Calculated properties

1. bare Si0.5Ge0.5(100), with buckled dimers (p(2×2)), B atom (in BF2; bonded to 2 F, and to Ge of the surface) of reacted BF3 (split into BF2 (on Ge) and F (on Si)), coverage 0.82 per nm²: r2SCAN on r2SCAN+rVV10 geometries (remark: one random arrangement of the alloy; other products may be lower) ground-state Bader charge of B 1.58 e
2. bare, unpassivated (0001) surface of the α polymorph of Al$_{2}$O$_{3}$, B atom (in BCl2; bonded to 2 Cl, and to O of the surface) of the adsorbed product of the step BCl3 → BCl2* + Cl*, areal coverage of 0.73 per square nanometer: r2SCAN on r2SCAN+rVV10 geometries (remark: the product may have lower forms; less sure, as electrons probably drifted into a level that the hole pulls down) net Bader charge of the core-ionized boron atom, core-hole charge included 1.17 e, Bader electrons gained by the adsorbate upon core-hole creation (overestimates the charge transfer) 0.65
3. additional boron atom in the amorphous Ta$_{40}$W$_{35}$Si$_{25}$ matrix, largest interstitial voids as initial sites, relaxed, arithmetic mean over sites: r2SCAN (remark: a learned potential made the glass) net atomic charge of B from Bader analysis, saddle point of the easiest hop -1.41 e, Bader volume of B at the saddle point of the lowest-barrier hop 11.6 Å^3, magnetic moment of B at the easiest hop's saddle 0 μB, d$_{min}$(B–X), X = any atom, at the lowest-energy-barrier saddle point 2.05 angstrom
4. tetragonal Ti$_{2}$CN [I4$_{1}$/amd], B at a vacancy trap on the C sublattice, B at a site neighboring 6 Ti: r2SCAN B Bader charge -1.62 e, QTAIM atomic basin volume of B 12.5 Å^3